formula  symmetry  case  method  median mean free path Λ of thermal energy carriers [nm]  median group velocity of heat-carrying phonons [km/s]  median τ of heat-carrying phonons [ps]
δ-Cr  -  at 300 K  DFT (r2SCAN)  86  3.3  26
La3BeSbS7  P6_3  at 600 K  DFT (r2SCAN)  13  2.1  5.2